Simulation summary

Within r²SCAN+rVV10 with HSE06 band edges, Pnma YAlO3(100) on P2/c ScTaO4(110) is found to have a valence band discontinuity ΔE_v (positive if higher in YAlO3) of -0.0269 eV and a conduction band discontinuity ΔE_c (positive if higher in YAlO3) of 1.54 eV.